First-principles data

rev-vdW-DF2 predicts that a single Sb adatom on bare RuAl(110) (remark: not checked against measurements) has an adatom adsorption energy E_ads (gas-phase atom as zero, negative if bound) of -4.310 eV.
PBEsol on r2SCAN geometries gives Ge interstitial in hydrogenated amorphous silicon (a-Si:H, 10 at.% H) (charge q = 0, average of all cells) (remark: not checked against measurements; a learned potential made the glass; a saddle is unconfirmed; may be too low, as a lower state was found) a migration energy barrier to a distance of 10 Å, referenced to the lowest site of 2.16 eV.
DFT-HSE06 predicts that an O atom (bonded to 1 H at 0.97 Å, 1 Al at 1.81 Å, 1 Ga at 2.13 Å and 1 Zn at 2.22 Å; bonded to the added H; 0.3 Å into the amorphous InGa3Zn2O8 from the interface) at interstitial H (charge +1; 0.9 Å into the amorphous InGa3Zn2O8 from the interface) in a stack of amorphous Al2O3 on amorphous InGa3Zn2O8 (remark: one small model of the interface) has an IAO atomic charge of oxygen in the electronic ground state of -0.80 e.
PBEsol ΔSCF on r2SCAN+rVV10 geometries gives a Cl atom (in Cl3Zr; bonded to Zr; one of 2 alike) of the adsorbed product of the step O-H* + ZrCl4 → O-ZrCl3* + HCl on (010)-oriented β-Ga2O3 with a hydroxylated surface (terminal OH: 5.8 × 10¹⁴ cm⁻², bridging OH: 5.8 × 10¹⁴ cm⁻²) (adsorbate coverage of 0.73 per nm²) (remark: not checked against measurements; the product may have lower forms) a Cl 2p3/2 core-electron binding energy shift (ΔCEBE) relative to Cl bound to Zr in an isolated ZrCl4 molecule of -2.74 eV.
harmonic transition-state theory on optB88-vdW//rev-vdW-DF2 predicts that Rh(CH2CHCH2)(CO)2* dissociation to Rh(CH2CHCH)(CO)2* and H* on the Al/Rh-terminated RhAl(110) surface at a preadsorbed C2H5 coverage of 4.0 nm⁻² (periodic surface cell of 1.01 square nanometres) (remark: the same calculation in rev-vdW-DF2 missed its lab check on clean surfaces' barriers; the layer rearranges into a higher form than its reference, and a lower one may exist; the barrier may be too high, as the path starts above the reactants' lowest state; may be too fast, as any rise to the separated fragments isn't counted) has a log₁₀ of the forward rate constant kf (s⁻¹) at 200 °C of -2.6, a log₁₀ of the forward rate constant kf (s⁻¹) at 300 °C of 0.1 and a log₁₀ of the forward rate constant kf (s⁻¹) at 400 °C of 2.1.
HISS gives a Si dangling bond (backed by two Si and one Ge) with added F near the interface of HfO2/SiO2 on Si0.5Ge0.5(001) strained to Si (0.6 Å into the Si0.5Ge0.5 from interface 4, the lower (001) face of Si0.5Ge0.5 against SiO2) (remark: one site in one model; shallow levels aren't counted; a lower structure may be missing) a stable charge state q for EF anywhere in the Si0.5Ge0.5 band gap of 0.00 e.
r2SCAN on r2SCAN+rVV10 geometries predicts that an F atom (bonded to Mo; F-Mo 1.83 Å) of intact adsorbed MoF6 on fluorinated monoclinic HfO2(001), with 7.6 bridging F per nm² (coverage 0.95 per nm²) (remark: one of several forms of this termination; the surface is metastable, as it has a lower form; partly dissociated, with a bond stretched by over 18%; at best metastable, as a reacted form is lower; less sure, as electrons probably drifted into a level that the hole pulls down) has a F Bader charge (core-hole state, incl. hole charge) of 0.07 e and a screening electrons gained by the adsorbate with the core hole (Bader count, which overstates charge transfer) of 0.37.
PBEsol on HSE06 geometries gives the F-Ti pair (F_O–Ti_Zr) in monoclinic ZrO2 (defect charge 0, S = 1/2, O position (3 × Zr, d_avg = 2.09 Å), ~C1 point symmetry) a total net spin on fluorine atoms of 0.01 electrons, a total net spin on oxygen atoms of 0.10 electrons, a total net spin on titanium atoms of 0.80 electrons and a total net spin on zirconium atoms of 0.09 electrons.
PBEsol on r2SCAN geometries gives vacancy-mediated migration of Bi in ScAl (space group Pm-3m) (Al-substitutional, in a pair with V_Al, rich limits at Δμi = 0 or zero vacancy formation energy, whichever is reached first, without other compounds) (remark: the same calculation in r2SCAN missed its lab check; the whole cell distorts, so it may depend on the cell's size; an upper bound; diffusion in real samples may be far faster) a Sc-rich activation energy for diffusion via equilibrium vacancies of 2.77 eV and an Al-rich activation energy for diffusion via equilibrium vacancies of 3.70 eV.
DFT-r2SCAN gives an O atom (bonded to 1 In and 2 Ga; to 2 In and 2 Ga without the defect; 2.13 Å from the defect) at an O vacancy holding one H (charge +1; as H on metal; the missing O was bonded to 1 In and 2 Ga; nearest metals Ga at 1.9 Å, In at 2.2 Å, Ga at 2.3 Å, Ga at 3.1 Å and Ga at 3.7 Å) in a-InGaO (In:Ga = 1:2) (remark: such values missed their lab check; a learned potential made the glass) a C_Q (e²qQ/h) of ¹⁷O of 6.46 MHz and an electric field gradient asymmetry parameter of 0.36.
optB88-vdW//rev-vdW-DF2 predicts that the reaction CH4* → CH3* + H* on Si-terminated IrSi(011) (axes b < a < c) precovered with 8.9 CH3 per nm² (periodic surface cell of 1.57 square nanometres) (remark: not checked against measurements; the layer rearranges into a lower form than its reference; the layer has a lower arrangement that the search missed) has an energy of reaction with all species adsorbed separately of 0.66 eV.
r2SCAN+rVV10 predicts that the band of the skeletal bend at N bonded to two C and Hf (mixed with the antisymmetric Hf-N stretch of N bonded to two C and Hf; rock of CH3 bonded to N; one mode per cell) at the reacting site after the step O-H* + Hf(NMe2)4 → O-Hf(NMe2)3* + HNMe2 on MgO(111) with a bridging OH density of 13.1 nm⁻² (slab model with a cell area of 0.9 nm²) (remark: not checked against measurements; the product may have lower forms) has an infrared intensity per cell for polarization perpendicular to the surface of 4.1 km/mol.